Calculated properties

## underdense amorphous InGaZnO4 of density 4.75 g/cm³, Ga atom (bonded to 4 O; 3.30 Å from the defect) at an O vacancy (charge +2; the missing O was bonded to 1 In and 1 Ga; nearest metals In at 2.4 Å, Ga at 2.5 Å, In at 3.0 Å, Ga at 3.3 Å and Zn at 3.3 Å)
HSE06 on r2SCAN geometries results
remark: such values missed their lab check; a learned potential made the glass; includes a lasting rearrangement of the glass
quadrupole coupling C_Q of ⁷¹Ga: 29.6 MHz

## free-standing (101) slab of tetragonal (P42/nmc) ZrO2 with 5 cation layers, bare surfaces, 1 × 2 lateral supercell, indices for lattice parameters 3.6, 3.6 and 5.2 Å
r2SCAN+rVV10 results
remark: not checked against measurements
spacing between cation layers 1 and 2 (counted from the surface, mean of both faces): 2.916 Å
spacing between cation layers 2 and 3 (counted from the surface, mean of both faces): 2.953 Å